Simulation summary

rutile SnO₂ [P4₂/mnm, No. 136], N replacing O (N_O), charge +1, spin 1, about Cs symmetry, nucleus: Sn with 5 O at 1.99 to 2.06 Å and 1 N at 2.43 Å, 2.43 Å from the atom with the most spin by r2SCAN on HSE06 geometries (remark: this charge is never the stable one; the isotropic part lacks core polarization) → isotropic ¹¹⁹Sn hyperfine coupling a 309 MHz, axial ¹¹⁹Sn hyperfine coupling b (A∥ = a + 2b) -4.35 MHz